the gas-phase oxidative addition RhH(PF3)3 + HI → RhH2I(PF3)3 by collision theory for hard spheres 5 Å across (remark: not checked against measurements; no saddle was found, and the real rate may be far lower; may be far slower at low pressure) -> log10 of an upper bound on the rate constant in cm³ molecule⁻¹ s⁻¹ (100 °C, high-pressure limit) -9.6, log10 of an upper bound on the rate constant in cm³ molecule⁻¹ s⁻¹ (200 °C, high-pressure limit) -9.6, log10 of an upper bound on the rate constant in cm³ molecule⁻¹ s⁻¹ (300 °C, high-pressure limit) -9.6, log10 of an upper bound on the rate constant in cm³ molecule⁻¹ s⁻¹ (400 °C, high-pressure limit) -9.5
clean (100) surface of germanium with p(2×2) ordering of buckled dimers, Si atom (in I2Si; bonded to 2 I, and to Ge of the surface) of reacted SiI4 (split into I2Si (on Ge) and 2 × I (on Ge)), adsorbed at an areal density of 0.78/nm² by HSE06 ΔSCF on r2SCAN+rVV10 geometries (remark: its lab check passed, but had no case like this; other products may be lower) -> core-level Si 2p3/2 binding energy (from the vacuum level of the adsorbate-free surface, calibrated to one measured line) 105.43 eV